Simulation summary

With MACE-MPA-0 (machine-learned potential), we obtain for trigonal Cd4SSe2Te (#156) (2/2 SL) a formation energy of -0.58 eV atom⁻¹.